{"compound": "single Rh adatom at an A-type step on Rh(111) with Mg in every other edge site", "method": "r²SCAN+rVV10", "remark": "the adatom is metastable, as it's lower once it enters or rearranges the surface; the slab's magnetism may be an artefact; the added element's arrangement is assumed", "E_step − E_terrace (adatom at the lower step edge) [eV]": -1.076}
{"compound": "lone copper adatom at a B step on Cu(111) whose edge has zinc in every second site", "method": "DFT-PBEsol", "remark": "the added element's arrangement is assumed", "E_step − E_terrace (adatom at the lower step edge) [eV]": -0.663}
{"compound": "a single Ir adatom at a B step (with a triangular microfacet), with Mg in every second site of its edge, of Ir(111)", "method": "r²SCAN+rVV10", "remark": "the adatom is metastable, as it's lower once it enters or rearranges the surface; the added element's arrangement is assumed", "E_step − E_terrace (adatom at the lower step edge) [eV]": -1.008}
{"compound": "a single Mo adatom at a close-packed step, with Sn in every second site of its edge, of Mo(110)", "method": "DFT-PBEsol", "remark": "the adatom is metastable, as it's lower once it enters or rearranges the surface; the added element's arrangement is assumed", "E_step − E_terrace (adatom at the lower step edge) [eV]": -0.566}